According to optB88-vdW//rev-vdW-DF2, Mo(110) with adsorbed BH2F (remark: the same calculation in rev-vdW-DF2 missed its lab check) has an adsorption energy (negative if bound) of -1.94 eV and a formation energy (against BH3(g), HF(g) and H2(g)) of -3.39 eV.
At the DFT-r2SCAN level, Si on Sc's site at the superlattice intrinsic stacking fault on (111) in Al3Sc (Pm-3m) (with a shift of 1/3[-1-12]) (remark: not checked against measurements) shows a segregation energy (on the site nearest the fault plane, negative if bound) of -0.418 eV and a change in the fault energy per 1% of sites (estimated for a dilute random solution) of -7.4 mJ/m².
At the CCSD(T)//ωB97X-D3(BJ) level, the gas-phase reaction WCl5 + Si(NH2)3 → WCl4 + SiCl(NH2)3 (second reactant: a molecular model of a K centre, which is a threefold Si with an unpaired electron; surface modeled: silicon nitride) (remark: not checked against measurements; the pair has a much lower bound form, so the molecule may stay on the site instead; strong spin-orbit coupling is left out) shows a reaction enthalpy at 298 K of -242.7 kJ/mol.
At the a collision-limit estimate on ωB97M-V//PBE0-D3(BJ) level, the gas-phase reaction GeF4(NMe3) → GeF4 + NMe3 (remark: not checked against measurements) shows a log10 of an upper bound on the high-pressure rate constant in s⁻¹ (200 °C) of 8.3, a log10 of an upper bound on the high-pressure rate constant in s⁻¹ (300 °C) of 10.1 and a log10 of an upper bound on the high-pressure rate constant in s⁻¹ (400 °C) of 11.3.
According to harmonic transition-state theory on r2SCAN+rVV10//rev-vdW-DF2, the reaction N(CH3)2* → CH3NCH2* + H* on Si/Ti-terminated C54-TiSi2(131) (axes a < b < c) (remark: the same calculation in rev-vdW-DF2 missed its lab check on barriers) has a log10 of the forward rate constant in s⁻¹ (200 °C) of 1.7, a log10 of the forward rate constant in s⁻¹ (300 °C) of 3.4, a log10 of the forward rate constant in s⁻¹ (400 °C) of 4.6 and a log10 of the backward rate constant in s⁻¹ (300 °C, per site at unit coverages) of 3.8.
At the r2SCAN + T-matrix and Boltzmann transport level, a Mg substitutional on Zn (MgZn) in GaInZnO4 (R3m) (ordered model, neutral, 1e20 defects/cm³) (remark: this method missed its lab check; the real, disordered material conducts heat much less well) shows a mean phonon-defect scattering rate (0.5 THz) of 0.0026 ns⁻¹, a mean phonon-defect scattering rate (1 THz) of 0.044 ns⁻¹, a mean phonon-defect scattering rate (1.5 THz) of 0.25 ns⁻¹, a mean phonon-defect scattering rate (2 THz) of 0.86 ns⁻¹, a mean phonon-defect scattering rate (3 THz) of 12 ns⁻¹ and a mean phonon-defect scattering rate (4 THz) of 23 ns⁻¹.
At the rev-vdW-DF2 level, CH3CH(CH3)NCCHN* dissociation to CH3C(CH3)NCCHN* + H* on the CoSi(100) surface exposing both Co and Si (remark: not checked against measurements) shows a reaction energy (each species adsorbed separately) of 0.51 eV.
At the r2SCAN+rVV10 level, a bilayer of WSSe (S-W-Se from the bottom) with its upper layer shifted 5/6 of the cell's long diagonal from AbA AcA stacking (sites lettered from the bottom, anions in capitals, AbA BaB is at 1/3) (remark: not checked against measurements) shows an energy relative to AbA BaB stacking of 48.23 meV per unit cell, an interlayer spacing between the facing atomic planes of 3.557 Å and an electrostatic potential step (vacuum above minus below) of 1378.8 mV.
At the DFT-r2SCAN level, an O atom (bonded to 2 Ga and 1 Zn at 1.83 to 1.95 Å) in a-InGaZnO (In:Ga:Zn = 5:1:6) (defect-free, quenched sample 2) (remark: such values missed their lab check; a learned potential made the glass) shows a quadrupole coupling C_Q of ¹⁷O of 4.90 MHz and a field-gradient asymmetry η of 0.19.
According to DFT-PBEsol, In2NiCa (Cmcm) (r2SCAN structure, axes a < c < b) has a ballistic conductance per area (across the (111) plane) of 0.532 ×10¹⁵ S/m².
At the DFT-PBEsol level, perovskite CaTiO3 with 4 La for Ca and 4 Al for Ti in 8 formula units (one quasi-random cell, stress-free, space group P1, pseudocubic axes a ≤ b ≤ c, single domain at 0 K and fixed strain) (remark: the same calculation in r2SCAN+rVV10 missed its lab check; the perovskite cell's tilts and polarity may come from its cation order; the cell is polar, so this may be a frozen ferroelectric's response; r2SCAN+rVV10 overestimates undoped CaTiO3's permittivity) shows a lowest principal static permittivity of 39.5, a middle principal static permittivity of 50.6 and a highest principal static permittivity of 53.2.
According to r2SCAN-D4//ωB97X-D3(BJ), the gas-phase dissociation TiCp(OH)2 → TiCp(OH) + OH (remark: not checked against measurements) has a bond dissociation energy at 0 K of 4.90 eV.
At the DFT-r2SCAN level, the coherent twin boundary on (111) in GaSb (F-43m) (a rotation twin, under 3% compressive strain along the plane's normal, counting the work against that constant stress, repeated every 34 Å) (remark: not checked against measurements) shows a computed band gap without the fault of 0.308 eV.
At the transition-state theory on r2SCAN+rVV10 level, the reaction O-H* + MoOCl4 → O-MoCl4(OH)* on (101) face of α-cristobalite (SiO2) bearing 4.9 single silanol groups per square nanometer (1.63 nm² cell, gas at 10 Pa) (remark: this method missed its lab check on sticking probabilities; a higher saddle may lie on the way; with estimated vibrations) shows a log10 of the prefactor of the reaction from the adsorbed state in s⁻¹ (250 °C) of 12.9 and a log10 of the rate constant of the reaction from the adsorbed state in s⁻¹ (250 °C) of 7.9.
According to a mean-field microkinetic model on rev-vdW-DF2 (worse than guessing on published processes), thermal ALD of Ru on Ru(0001) from Ru(Me-amd)2(CO)2, then H2O (doses: 10 Pa for 2 s then 100 Pa for 10 s, with 5 s purges, Me-amd: N,N'-dimethylacetamidinate) (remark: this model missed its lab check; the model has no sink for the precursor's carbon, so any that stays limits growth; self-limited growth) has a net Ru growth per cycle (300 °C) of 3.1 atoms/nm² and a net Ru growth per cycle (400 °C) of 4.2 atoms/nm².
At the ωB97M-V/SMD//B3LYP-D4 level, the first transition state in the aqueous cleavage of the In-O bond of In(OH)2(H2O)-OSn(OH)3 (a cluster model of an oxide of In, Ga, Zn or Sn, such as IGZO or ITO) by HF with H3O⁺ (3 further explicit waters, etchant at 1 mol/L, its parts already together, a path on which the metal first binds the new group; at this point: In-F forms) shows a In-O Wiberg bond order (bond to the leaving group) of 0.40, an intrinsic atomic orbital charge on the central In of 1.65 e, an intrinsic atomic orbital charge on the leaving O of -0.86 e and a In-F Wiberg bond order (forming bond) of 0.09.
According to PBEsol ΔSCF on r2SCAN+rVV10 geometries, a C atom (bonded to N and 3 C) of gaseous tert-butylhydrazine (tBuNHNH2) (isolated molecule) has a core-level C 1s binding energy (from the vacuum level, calibrated to one measured line) of 291.35 eV and a core-level C 1s binding-energy shift (relative to C bonded to 4 H in gaseous CH4) of 0.51 eV.
According to DFT-HSE06, a Be substitutional on Si (BeSi) in zinc-blende Ge0.5Si0.5 has a distance from the Be atom to its nearest neighbour, Ge (charge -1) of 2.23 Å, a displacement of the Be atom from the lattice site (charge -1) of 0.04 Å, a distance from the Be atom to its nearest neighbour, Ge (charge -2) of 2.22 Å and a displacement of the Be atom from the lattice site (charge -2) of 0.07 Å.
At the transition-state theory on ωB97M-V//r2SCAN+rVV10 level, the reaction [C4H9S]* + Hf(NEtMe)4 → NEtMe* + [C4H9S]Hf(NEtMe)3 (Hf(NEtMe)4 = tetrakis(ethylmethylamido)hafnium) at a full inhibitor layer of butanethiol (bound by BuSH + OH* → C4H9S* + H2O; 3.3 per nm²), less one molecule per cell, on amorphous HfO2 with 6.7 OH per nm² (1.19 nm² cell, gas at 10 Pa) (remark: not checked against measurements; an unconfirmed saddle; one patch of a glass that a learned potential made; the separated products may be too high; with estimated vibrations) shows a log10 of the net rate per site in s⁻¹, ignoring competing reactions (150 °C) of -15.3, a log10 of the net rate per site in s⁻¹, ignoring competing reactions (250 °C) of -12.0 and a log10 of the net rate per site in s⁻¹, ignoring competing reactions (350 °C) of -9.8.
According to rev-vdW-DF2, the reaction Al(CH3O)* → Al* + CH3O* on Al-terminated Al3Ta(110) (remark: this method puts whole depositions too far uphill) has a reaction energy (each species adsorbed separately) of -0.31 eV.
According to PBE0-D3(BJ)//ωB97X-D3(BJ), the gas-phase dissociation SnCl(OEt) → Sn(OEt) + Cl (remark: not checked against measurements) has a bond dissociation energy at 0 K of 4.16 eV.
According to r2SCAN-D4//ωB97X-D3(BJ), the gas-phase dissociative electron attachment e⁻ + SiBr(NMe2)3 → SiBr(NMe2)2⁻ + NMe2 (remark: not checked against measurements) has a thermochemical threshold energy at 0 K of 2.18 eV.
At the r2SCAN+rVV10 level, Cr on S's site in free-standing monolayer 2H-WS2 (remark: not checked against measurements) shows a formation energy when neutral (from bcc Cr and α-S) of 4.17 eV.
At the r2SCAN+rVV10 level, Hf0.5Zr0.5O2 (polar orthorhombic Pca2₁) doped with Y on 6.25% of the cation sublattice and charge-balanced by vacancies on 1.56% of O sites (clamped to the polar phase's (111) plane at -3% biaxial strain, in its own lowest orientation, one quasi-random Hf15Zr15Y2O63 cell) (remark: not checked against measurements) shows an energy relative to the polar Pca21 film of -1.1 meV per formula unit.
According to rev-vdW-DF2, nickel incorporated at one lattice site of the silicon plane that terminates the (112) surface of tetragonal WSi2 (remark: metastable, as the impurity lies lower away from the site) has a height of Ni above the clean surface's top atoms of -0.25 Å, a displacement of Ni from the lattice site of 0.76 Å, a distance from Ni to the nearest Si of 2.23 Å, a distance from Ni to the nearest W of 2.56 Å, a Bader charge of Ni of -0.40 e and a largest displacement of a host atom of 0.38 Å.
At the DFT-HSE06 level, a Ga vacancy adjacent to a F substitutional on N (VGa–FN) in wurtzite GaN (P63mc) (charge +1, spin 1, about Cs symmetry, nucleus: Ga with 4 N at 1.93 to 1.95 Å, 1.93 Å from the atom with the most spin, mean of 2 alike) (remark: the ground state is unsure) shows a quadrupole coupling eQVzz/h of ⁶⁹Ga of 11.5 MHz, a field-gradient asymmetry η of 0.14, a net spin on the atom (in its Voronoi cell) of -0.006 electrons, a net s spin on the atom (in its PAW sphere) of -0.006 electrons, a net p spin on the atom (in its PAW sphere) of -0.011 electrons and a net d spin on the atom (in its PAW sphere) of 0.009 electrons.
According to binary-encounter-Bethe (BEB) theory on Hartree-Fock orbitals with an ωB97M-V threshold, gaseous PtF2 (name: platinum difluoride) (remark: not checked against measurements; Hartree-Fock's electronic state may differ from DFT's) has an electron-impact ionization rate coefficient (Maxwellian electrons, kT = 2 eV) of 3.6e-17 m³/s, an electron-impact ionization rate coefficient (Maxwellian electrons, kT = 3 eV) of 4.5e-16 m³/s, an electron-impact ionization rate coefficient (Maxwellian electrons, kT = 5 eV) of 4.3e-15 m³/s and an electron-impact ionization rate coefficient (Maxwellian electrons, kT = 10 eV) of 3e-14 m³/s.
According to r2SCAN+rVV10, a Si atom (in Cl3Si; bonded to 3 Cl, and to Ni of the surface) of reacted SiCl4 (split into Cl3Si (on Al and Ni) and Cl (on Al and Ni)) on clean NiAl(110) slab (coverage 1.08 per nm²) (remark: other products may be lower) has a shortest bond length Si-Cl of 2.07 Å, a longest bond length Si-Cl of 2.17 Å, a bond length Si-Ni (to the surface) of 2.18 Å and a height above the adsorbate-free surface's top heavy atom of 2.1 Å.
At the PBEsol at r2SCAN's lattice level, a N substitutional on O adjacent to a Ga substitutional on In (NO–GaIn) in bixbyite In2O3 (Ia-3) (charge -1, C1 symmetry) shows a bond length N-Ga (at the defect) of 1.976 Å.
According to ωB97M-V/SMD//B3LYP-D4, the neutral hydrolysis of the Si–O bond of the borosilicate glass model cluster SiF3–OB(OH)2 in water (3 further explicit waters, in pure water, associative path) (remark: this method missed its lab check; in ωB97M-V/SMD it lies below a neighboring minimum, so is no barrier from that side) has a Gibbs energy of the second transition state relative to the separated reactants (H transfer, 25 °C) of 5.9 kJ/mol and a Gibbs energy of the fourth transition state relative to the separated reactants (Si-O breaks, 25 °C) of 15.7 kJ/mol.
At the DFT-r2SCAN level, Ta on Si's site in 4H-SiC (P63mc) (4H polytype, charge +1, on the Si site with 4 C at 1.88 to 1.89 Å, atom: C with 4 Si at 1.90 to 1.92 Å, 3.1 Å from the defect) shows a Bader charge of C (ground state) of -2.72 e and a change in the Bader charge of C (from the perfect crystal) of 0.01 e.
According to LC-ωPBE-D3(BJ)/SMD//B3LYP-D4, the aqueous cleavage of the Ge-H bond of GeH(GeH3)2-H (a cluster model of germanium) by water (helped by ethylenediamine) (3 further explicit waters, etchant at 1 mol/L, associative path) (remark: this method missed its lab check; rough, as its top isn't a saddle; ωB97M-V's barriers for Ge and SiGe are far above those from measured etch rates) has a Gibbs energy barrier at 25 °C (largest rise from the reactants or any minimum reached first) of 151.0 kJ/mol and a log10 of the Eyring rate per bond in s⁻¹ (25 °C, 1 mol/L of etchant) of -13.7.